DFT results

rhombohedral F6GaRu [#148], neutral V_{Ru} defect, 32-atom simulation cell by r²SCAN+rVV10 => net spin moment of the cell 6 μB, largest spin moment on one atom 1.282 μB
monoclinic NpSi2 (neptunium disilicide) [#15], neutral Si_{i} defect, 24-atom simulation cell by DFT (PBEsol) => largest shift of a host atom 0.461 Å
orthorhombic Co5MoPtTa [#38], Hf_{Ta} defect, 1 out of 4 by r2SCAN meta-GGA => lattice constant a 4.247 Å, lattice constant b 5.271 Å, lattice constant c 8.923 Å, mean distance from the doped site to its 12 nearest neighbours 2.649 Å, change in volume per atom 0.698 %
cubic AlCrFeHf [#216], Ni_{Fe} defect, 1 out of 8 by r²SCAN+rVV10 (remark: doubtful) => substitution energy -0.27 eV
trigonal Pt3SSe7Sn [#156], neutral V_{Pt} defect (site 1 of 3), 36-atom simulation cell by r2SCAN meta-GGA => density of states within about 0.4 eV of the Fermi level 0.185 states/eV per atom
tetragonal Ca2Cu4GaSi3 [#115], neutral V_{Si} defect (4-fold site), vs. pure elements, 30 atoms/cell by r²SCAN+SOC (remark: doubtful: it includes the strain energy of another functional's geometry) => formation energy 1.54 eV
trigonal AgAu3Bi2In2Sn2 [#156] by vdW-DF3-opt2 => density of states within about 0.4 eV of the Fermi level 0.424 states/eV per atom
SrMgGa4 [P-6m2] by HSE06 hybrid DFT => computed band gap 0.00 eV
InSbSe3 [Cmc21], sheet, 1 layer by DFT-LDA => electron affinity 5.04 eV
trigonal As2In3Sb [#164], neutral Cu_{i} defect, 24-atom simulation cell by DFT-LDA => density of states within about 0.4 eV of the Fermi level 0.440 states/eV per atom
Hf8Ni4As3P [Cm] by DFT (PBEsol) => density of states within about 0.4 eV of the Fermi level 0.657 states/eV per atom, energy of mixing from Hf2NiP and Hf2NiAs in the P21/m structure 1.901 meV/atom
triclinic AlAsCa2Ge [#2], P_{As} defect, 1 out of 6 by evGW0@r²SCAN => computed widest gap near the Fermi level 0.569 eV, computed gap between filled and empty levels 0.569 eV
HfSc5Zn6, slab cut parallel to the (010) plane, ~14 Å slab cut parallel to the {110} planes of the cubic parent structure by DFT (PBEsol) => lattice constant a 4.656 Å, lattice constant b 6.571 Å, mean distance to the nearest neighbour 2.821 Å, height between the outermost atoms 11.73 Å
orthorhombic AsBaF [#63] by SevenNet-l3i5 (machine-learned potential) => lowest optical phonon at the zone centre (negative if imaginary) 26.75 cm⁻¹
tetragonal Al2BaPt2 [#139] by DFT (PBEsol) => lowest optical phonon at the zone centre (negative if imaginary) 92.92 cm⁻¹
SbBO3, P substituting for Sb in a sheet, 1 in 6 by HSE06 hybrid DFT (remark: doubtful) => electron affinity 2.05 eV